Simulation summary

Compound  Symmetry  System  Method  Remark  Isotropic ¹¹⁹Sn hyperfine coupling a [MHz]  Axial ¹¹⁹Sn hyperfine coupling b (A∥ = a + 2b) [MHz]
rutile SnO2  P42/mnm  Sc on Sn's site, charge +1, spin 1, about C2v symmetry, nucleus: Sn with 6 O at 2.04 to 2.09 Å, 4.81 Å from the atom with the most spin, mean of 4 alike  r2SCAN on HSE06 geometries  the isotropic part lacks core polarization  14.0  -0.24